Calculated properties

* CdAl2S4 (P21): HSE06 calculated E_gap 3.36 eV; vs experiment: CdAl2S4 (tetragonal, I-4): band gap = 4.2 eV (approximate)
* chalcopyrite CuFeS2: HSE06 calculated E_gap 1.57 eV; vs experiment: band gap = 0.53 eV (chalcopyrite, 298 K)
* r-BS (R-3m, No. 166): HSE06 calculated E_gap 3.26 eV; vs experiment: optical gap = 3.1 eV (rhombohedral (r-BS), powder, absorption onset at 400 nm, p-type, UV-vis absorption)
* HgF2 (P-3m1, No. 164): HSE06 calculated E_gap 2.64 eV
* Yb2Pd2Cd (P4/mbm, No. 127): r²SCAN+rVV10 calculated E_gap 0.00 eV
* Nb5CuSn3 (P63/mcm, No. 193): r2SCAN calculated E_gap 0.00 eV
* Cu(NH3)Cl (I213, No. 199): r²SCAN+rVV10 calculated E_gap 2.46 eV
* Ba2MnTeO6 (Fm-3m, No. 225): r²SCAN+U calculated E_gap 1.55 eV
* LaDy3V4O16 (P-4m2, No. 115): HSE06 (remark: 4f levels left out) calculated E_gap 4.48 eV
* Ca(NH2)2 (I-42d): HSE06 calculated E_gap 4.00 eV
* AgSe3I (Pmna, No. 53): r²SCAN+rVV10 calculated E_gap 1.56 eV
* HgCd2F6 (P-3m1, No. 164): HSE06 calculated E_gap 3.97 eV